Simulation summary

BN (F-43m), S on N's site next to a vacancy of B, charge -1, spin 1/2, about C3v symmetry, nucleus: B with 4 N at 1.49 to 1.58 Å, 2.83 Å from the atom with the most spin, mean of 6 alike by r2SCAN on HSE06 geometries -> ¹¹B nuclear quadrupole coupling eQV_zz/h -0.94 MHz, spin-up minus spin-down electron count in the atom's Voronoi cell -0.003 electrons